amorphous InGaZnO4, O atom (bonded to 1 Ga and 2 Zn; to 1 Ga and 3 Zn without the defect; 2.71 Å from the defect) at an O vacancy (charge 0; the missing O was bonded to 1 In, 1 Ga and 1 Zn; nearest metals In at 1.6 Å, Ga at 1.7 Å, Zn at 2.2 Å, Zn at 3.0 Å and Ga at 3.6 Å) by LAK on r2SCAN geometries (remark: such values missed their lab check; a learned potential made the glass) -> quadrupole coupling C_Q of ¹⁷O 3.16 MHz